DFT results

When Mn(CO)⁻ formation through loss of neutral CO in DEA to gaseous Mn(CO)$_2$ is calculated with B2GP-PLYP-D3(BJ)//ωB97X-D3(BJ) (remark: not checked against measurements; spin-contaminated), the thermochemical threshold energy at 0 K is 0.51 eV.
We ran PBEsol (partly with r2SCAN force constants) + T-matrix and Boltzmann transport on Sn on Ga's site in zinc-blende GaSb (space group F-43m) (charge +1, no free-carrier scattering, 1e20 defects/cm³) (remark: the same calculation in r2SCAN missed its lab check on dopants that give free carriers; the defect's scattering is probably a little low; the host's gap nearly or wholly closes in this functional) and found that its reduction of the lattice thermal conductivity at 300 K is 21 % and its added thermal resistivity at 300 K is 9.0 m K/kW.
We ran r2SCAN+rVV10 on a Si atom (in C3H9Si; bonded to 3 C, and to Co of the surface) of reacted SiHMe3 (split into C3H9Si (on Co) and H (on Co and Si)) on uncovered (111) face of CoSi$_2$ with a terminal silicon–cobalt–silicon trilayer (adsorbed at a surface density of 0.91 × 10¹⁴ per cm²) (remark: other products may be lower) and found that its bond length Si-C is 1.89 Å, its bond length Si-Co (to the surface) is 2.47 Å and its height above the adsorbate-free surface's top heavy atom is 2.1 Å.
When gaseous ZnEt(OEt) (name: ethoxo(ethyl)zinc) is calculated with CCSD(T)//ωB97X-D3(BJ) (remark: not checked against measurements; the ion is at best metastable), the adiabatic electron affinity is -0.11 eV and the anion vertical detachment energy is 0.79 eV.
When diffusion of interstitial cobalt in bixbyite indium oxide (path: the lowest for long-range travel, charge +2) is calculated with r²SCAN (remark: a rival form or path lies close; not checked against measurements), the migration volume (positive if pressure raises the barrier) is 6.0 Å³.
When an in-plane Se divacancy in free-standing monolayer 2H-MoSe$_2$ is calculated with HSE (remark: not checked against measurements), the binding energy (positive if they attract) (between neutral defects) is 0.08 eV.
When gaseous NiO (name: nickel monoxide) is calculated with binary-encounter-Bethe (BEB) theory on Hartree-Fock orbitals with an ωB97M-V threshold (remark: not checked against measurements; its ionization threshold is unsure; Hartree-Fock's electronic state may differ from DFT's), the total electron-impact ionization cross section at 10 eV is 0.0988 Å², the total electron-impact ionization cross section at 12 eV is 0.319 Å², the total electron-impact ionization cross section at 15 eV is 0.709 Å², the total electron-impact ionization cross section at 20 eV is 1.45 Å², the total electron-impact ionization cross section at 30 eV is 2.59 Å² and the total electron-impact ionization cross section at 50 eV is 3.65 Å².
When Mo on Hf's site in monoclinic HfO2 (space group P21/c) (charge -2, spin 1, about C1 symmetry, nucleus: O with 2 Hf at 2.01 to 2.03 Å and 1 Mo at 2.06 Å, 2.06 Å from the atom with the most spin) is calculated with r2SCAN on HSE06 geometries (remark: this charge is never the stable one), the quadrupole coupling eQVzz/h of ¹⁷O is 1.33 MHz and the net spin on the atom (in its Voronoi cell) is 0.079 electrons.